DFT results

ordered Cd0.75Hg0.25S0.75Te0.25 (space group Pmm2); evGW0@r²SCAN; calculated smallest direct gap 0.947 eV
Ti3S3SeTe2 (space group P31m); HSE06+D3(BJ); formation energy -1.29 eV per atom
ordered Sn0.125Ge0.25Si0.625 (space group P-42m), +2% uniaxial strain along [001], other dimensions held; hybrid DFT (HSE06); calculated smallest direct gap 0.778 eV
LaNiO2 (space group P4/mmm); DFT-PBEsol (remark: doubtful); volume 12.6 Å³ per atom
Ta3P5 (space group Cmcm), +1.5% biaxial strain in the (010) plane; DFT-PBEsol (remark: doubtful: this method may have relaxed the cell to another structure than the given one; without LO-TO splitting); highest zone-center phonon frequency 454 cm⁻¹
BSe (space group P-3m1); r²SCAN+rVV10; volume 16.5 Å³ per atom
ordered RbCd0.5Zn0.5F3 (space group Fm-3m); SCAN; calculated smallest direct gap 3.985 eV
NaLi3HfS4 (space group P-43m); DFT (r2SCAN); formation energy -1.54 eV per atom
Zn2C (space group P63/mmc); DFT (r2SCAN); calculated band gap 0.00 eV
NaBiF6 (space group R-3); PBE0@PBE; calculated smallest direct gap 6.089 eV
Ti2Ru3IrAl2 (space group P4/mmm); DFT (r2SCAN); resistivity from phonons at 300 K (in the basal plane) 6.546 μΩ cm; resistivity from phonons at 300 K (along c) 10.74 μΩ cm; electron-phonon coupling constant λ 0.146; electrons' mean free path at 300 K 22.98 nm
SbGa3Se4S2 (space group Cm); PET-MAD-S 1.6 (machine-learned potential); formation energy -0.56 eV per atom